First-principles data

[LDA] YAgS2 in C2/m, (110) surface plane, 11.5-Å-thick slab (remark: doubtful: it includes the strain energy of another functional's geometry): surface energy = 0.7 J/m2
[PBEsol] MgRuO4 in P2_1/c, (001) surface plane, 10.0-Å-thick slab: surface energy = 1.1 J/m2
[PET-OMat-S+D3(BJ) (machine-learned potential)] Rb2AgRhCl6 in P-3m1, (10-10) surface plane, 12.0-Å-thick slab: surface energy = 0.2 J/m2
[r2SCAN] CdZn4S5 in Imm2, (100) surface plane, 5.8-Å-thick slab: surface energy = 0.6 J/m2
[LDA] HfZr2Ga2 in P4/mbm, (100) surface, 10.8 Å film (remark: doubtful: it includes the strain energy of another functional's geometry): surface energy = 2.4 J/m2
[PBEsol] Zn2STe in R3m, (11-20) surface, 6.1 Å film: surface energy = 0.3 J/m2
[HSE06] Tl2HgGeTe4 in I-42m, (001) surface plane, 10.5-Å-thick slab (remark: doubtful: it includes the strain energy of another functional's geometry): surface energy = 0.5 J/m2
[MACE-MPA-0 (machine-learned potential)] LaVO4 in I41/a, (001) surface, 8.9 Å film: surface energy = 0.7 J/m2